{"formula": "Cu2ZnSnS4", "sg": "I-4", "case": "Na substituting for Cu (site 2 of 2), 1 in 8", "xc": "evGW0@r²SCAN", "theoretical widest gap near the Fermi level [eV]": 0.716, "theoretical gap between filled and empty levels [eV]": 0.716}
{"formula": "Ca2Al2O5", "sg": "Ima2", "case": "Co_{Ca} center, 1/8 substitution", "xc": "HSE", "substitution energy [eV]": 3.85}
{"formula": "SrPd6Sb4", "sg": "P-6m2", "xc": "vdW-DF-cx", "density of states within about 0.4 eV of the Fermi level [states/eV per atom]": 0.470}
{"formula": "ZrV2WC2", "sg": "Pmma", "xc": "GGA-PBEsol", "volume [Å³ per atom]": 12.1}
{"formula": "SrBi2ZrO6", "sg": "R3", "case": "Ge substituting for Bi (site 2 of 2), 1 in 8", "xc": "GGA-PBEsol", "substitution energy [eV]": 0.92}
{"formula": "NiHf", "sg": "P31m", "xc": "GGA-PBEsol", "density of states within about 0.4 eV of the Fermi level [states/eV per atom]": 0.923}
{"formula": "KLiCu2Cl4", "sg": "I222", "case": "neutral Li_{Cu} center, 32-atom supercell, elemental reference states", "xc": "MS1", "remark": "doubtful: it includes the strain energy of another functional's geometry", "formation energy [eV]": -2.56}
{"formula": "ScZr3Rh12", "sg": "P4/mmm", "case": "W_{Zr} center (site 2 of 2), 1/6 substitution", "xc": "r²SCAN+SOC", "density of states within about 0.4 eV of the Fermi level [states/eV per atom]": 0.809}
{"formula": "LaYSbO2", "sg": "I4mm", "xc": "HSE", "remark": "doubtful: it includes the strain energy of another functional's geometry", "formation energy [eV per atom]": -2.84}
{"formula": "In2Ga2S3Te", "sg": "Pm", "case": "Pb substituting for In (6-fold site), 1 in 8", "xc": "r²SCAN+rVV10", "theoretical gap between filled and empty levels [eV]": 0.032}
{"formula": "SnAs", "sg": "R3m", "case": "sheet, 3 layers", "xc": "rVV10", "cleavage energy [J/m²]": 0.46}
{"formula": "Ca3PtGa3Sn2", "sg": "P-62m", "case": "(10-10) face, 18.7 Å thick", "xc": "r²SCAN", "work function [eV]": 3.37}